Calculated properties

r2SCAN+D3(BJ) run on Ag3Cu3SnSb (space group Pmm2, No. 25) finished: density of states within about 0.2 eV of the Fermi level = 0.200 states/eV per atom
PW91 run on Ga3AlAs4 (space group Pc) (remark: doubtful: it includes the strain energy of another functional's geometry) finished: energy relative to the Pmm2 order = -0.063 meV/atom